Q: What does r²SCAN give for a (100)-oriented surface of Ga₃N₂P (C2) (5.1 Å thick film)?
A: The ionization potential (IP) is 5.72 eV.

Task: estimate the GGA-PBEsol result for a B_C center (site 2 of 2) in Ti₄AgC₃ (titanium silver carbide) (P6₃/mmc) (16.7% B doping).
Answer: electronic density of states near the Fermi level (within about 0.4 eV) 0.533 states/eV per atom

Task: estimate the MACE-MPA-0 (machine-learned potential) result for Ti2WGa2 (P4/mbm).
Answer: cell volume per atom 15.5 Å³/atom

Task: estimate the GGA-PBEsol result for a neutral V_Ba center in barium pentatitanate (P2₁/c) (68-site supercell) (remark: doubtful).
Answer: total magnetization of the cell 1.984 μ_B